First-principles data

At the rev-vdW-DF2 level, Rh(Me-amd)(CO)2* → Rh(CH3NC(CH3)NCH2)(CO)2* + H* on Rh(111) with 23.5 B nm⁻² preadsorbed (1.57 nm² cell, Me-amd: N,N'-dimethylacetamidinate) (remark: this method missed its lab check on clean surfaces' barriers; the surface itself rearranges; an adsorbed state may be short-lived; the layer has a lower arrangement that the search missed; the search may have missed a lower arrangement of the layer) shows an activation energy (E_a) relative to the adsorbed reactant state of 0.40 eV.